DFT results

[PBEsol] KLaTi2O6 in Amm2 (remark: doubtful: it includes the strain energy of another functional's geometry): enthalpy of formation = -3.13 eV per atom
[PBE] cubic Cu2NiNb in F-43m: enthalpy of formation = 0.00 eV per atom
[PBEsol] orthorhombic NbIrS in Pmn21 (remark: doubtful: it includes the strain energy of another functional's geometry): enthalpy of formation = -0.46 eV per atom
[PBEsol] monoclinic ordered InP0.25As0.75 in Pc: enthalpy of formation = -0.19 eV per atom
[r2SCAN+D4] BiSeCl in Pnma (remark: doubtful: it includes the strain energy of another functional's geometry): enthalpy of formation = -0.79 eV per atom
[SCAN] TaZrCN in R3m (remark: doubtful: it includes the strain energy of another functional's geometry): enthalpy of formation = -1.23 eV per atom
[SevenNet-l3i5 (machine-learned potential)] Heusler InAu2Tb: enthalpy of formation = -0.72 eV per atom
[SevenNet-0 (machine-learned potential)] LiAgCl2 in Pmn21: enthalpy of formation = -1.20 eV per atom